DFT results

[ωB97M-V//ωB97X-D3(BJ)] gaseous AlCl(NMe2)⁺, cation of: chloro(dimethylamido)aluminium: ground-state multiplicity = 1
[r²SCAN] InGaZnO4 in a low-density amorphous state at 5.24 g/cm³, Zn atom (bonded to 4 O at 1.94 to 2.00 Å), defect-free quenched configuration #5 (remark: such values missed their lab check; a learned potential made the glass): ⁶⁷Zn quadrupolar coupling constant C_Q = -10.2 MHz, EFG asymmetry parameter η = 0.29
[RPBE] Ta (elemental tantalum) (space group Im-3m), point defect B(Ta) (remark: not checked against measurements): site energy of B relative to its most favourable site, E_f − E_f,min = 1.89 eV
[ωB97M-V/C-PCM//B3LYP-D4] aqueous cleavage of the B-O bond of [B(OH)F2-OSiH3]⁻ (a cluster model of borosilicate glass) by HF with H3O⁺, 3 further explicit waters, etchant at 1 mol/L, its parts already together, dissociative path (remark: this method missed its lab check): relative Gibbs energy of the pre-reactive complex (25 °C, separated reactants as zero) = -13.1 kJ/mol, Gibbs energy of the first transition state relative to the separated reactants (B-O breaks and 2 H transfers, 25 °C) = 19.6 kJ/mol, intermediate-state free energy ΔG measured from the separate reactants at 25 °C (bond ruptured, nothing bound in its place) = 13.6 kJ/mol, product-complex free energy at 25 °C, referenced to the free reactants = -29.9 kJ/mol
[RPBE//rev-vdW-DF2] reaction Ni(CH2CHCH2)(Cp)* → Ni(Cp)* + CH2CHCH2* on Al/Ni-terminated NiAl(110) precovered with 12.8 Al per nm², A = 0.94 nm² (remark: DFT didn't follow the whole path): activation barrier relative to the adsorbed reactant = 0.59 eV, transition-state energy referenced to the vapour-phase reactant = 0.62 eV
[transition-state theory on r2SCAN+rVV10] bare copper(111), (diethylamino)trimethylsilane adsorbed, 0.88 nm² slab cell, gas phase at 10 Pa: log10 of the fractional coverage of physisorbed or chemisorbed intact molecules in equilibrium with the gas at 250 °C, not counting reactions = -5.1
[r2SCAN+rVV10] anatase TiO2 (110) (bulk I41/amd, free-standing slab, 12 cation layers), clean surface (remark: not checked against measurements): cation layer 1–2 spacing (surface layer = 1, avg. of both sides) = 0.775 Å, cation layer 2–3 spacing (surface layer = 1, avg. of both sides) = 1.673 Å, cation layer 3–4 spacing (surface layer = 1, avg. of both sides) = 1.122 Å, cation layer 4–5 spacing (surface layer = 1, avg. of both sides) = 1.490 Å, cation layer 5–6 spacing (surface layer = 1, avg. of both sides) = 1.213 Å, cation layer 6–7 spacing (surface layer = 1, avg. of both sides) = 1.449 Å
[r2SCAN+rVV10] 6-atom W cluster on the TiN(111) surface terminated with a monolayer of NH substituting for the next N layer, unreacted on the surface (remark: this method missed its lab check; a larger cell may hold a lower, longer shape; rests on an intact structure that is metastable against reacting with the surface; an idealized termination): energy of the heaped or upright form less the flat-lying form = -4.89 eV
[ωB97X-D3(BJ)] gaseous AsI3⁺, doublet, cation of: arsenic triiodide: zero point energy (ZPE) = 0.067 eV
[r²SCAN] the bcc Mo(110) / about 7 Å of melt-quenched MoO3 / bcc Mo(110) junction, the lowest in energy of 3 small samples, listed from the bottom up, close-packed rows parallel (remark: this method missed its lab check; a learned potential made the glass; the film has reacted with the leads): rigid W_sep at the weakest rigid cut = 2.80 J m-2, relaxed work of separation at the weakest rigid cut = 1.12 J m-2, rigid W_sep between the lower Mo and the MoO3 = 7.81 J m-2, rigid W_sep between the MoO3 and the upper Mo = 9.38 J m-2
[ωB97M-V/SMD//B3LYP-D4] third TS of the aqueous Si(OH)3-OSi(OH)3 + H2SO4 reaction (Si-O bond-breaking pathway, cluster model of SiO2), 3 further explicit waters, etchant at 1 mol/L, its parts already together, associative path; at this point: Si-O breaks: Si-O Wiberg bond order (bond to the leaving group) = 0.21, q_IAO(central Si) = 1.90 e, q_IAO(leaving O) = -0.88 e
[CCSD(T)//ωB97X-D3(BJ)] gaseous AlH2(OtBu), name: (tert-butoxo)dihydridoaluminium (remark: not checked against measurements): IP_vert = 10.22 eV, adiabatic IE = 9.46 eV
[r²SCAN] an extra Ru atom in hydrogenated amorphous silicon nitride (SiN:H) with 20% H, charge -1, mean over cells' lowest sites (remark: the glass is a bond-switching model): q_Bader(Ru) = -0.23 e, net spin moment = 1 μ_B
[RPBE-D3//r2SCAN+rVV10] RuCp2 adsorbed on β-Si3N4(0001) with 6.0 OH and 6.0 NH per nm², non-dissociative adsorption, θ = 0.67 nm⁻² (remark: not checked against measurements; the surface is metastable, as it has a lower form): E_ads (negative for stable adsorption) = -0.58 eV
[r2SCAN-D4//ωB97X-D3(BJ)] gas-phase reaction Si(CH3)2(N(CH3)2)2 + cyclo[CH2SiH2CH2SiH2] → Si(CH3)2(N(CH3)2)(CH2SiH2CH2SiH2N(CH3)2), second reactant: a molecular model of a carbosilane ring of two Si; surface modeled: a low-k organosilicate (remark: not checked against measurements): enthalpy of the singlet transition state relative to the separated reactants at 298 K = 149.8 kJ/mol
[r²SCAN] a Si dangling bond (backed by one Ge, one O and one Si) with added NH2 near the interface of HfO2/SiO2 on Si0.75Ge0.25(001) strained to Si, 0.6 Å into the Si0.75Ge0.25 from interface 1, the upper (001) face of Si0.75Ge0.25 against SiO2 (remark: one site in one model; the site was built around H, so may be tight; a lower structure may be missing; not checked against measurements): passivation reaction energy (negative if exothermic) exchanging atoms with N2 molecules and H2 molecules (Fermi level at mid-gap of Si0.75Ge0.25) = -2.46 eV, passivation reaction energy (negative if exothermic) from NH3, releasing 1/2 H2 (Fermi level at mid-gap of Si0.75Ge0.25) = -1.47 eV